Computed values

SrZnF4 (space group P2_1/c, #14) by r²SCAN with spin–orbit coupling → Eg (r2SCAN+SOC) 5.23 eV
TmSb (space group Pm-3m) by r²SCAN+rVV10 → wavelength of the reflectance dip 630 nm, dip reflectivity R_dip 25 %
Ti2PdPt2 (space group P4/mbm, #127) by DFT-r2SCAN → cell volume per atom 16.0 Å^3/atom
CaPu2B10O19 (space group C2) by DFT-r2SCAN → energy above the ground-state hull 0.0 meV per atom, atomization energy per atom 6.74 eV/atom, theoretical density 4.83 g/cm3, formation energy per atom including spin-orbit coupling -2.847 eV/atom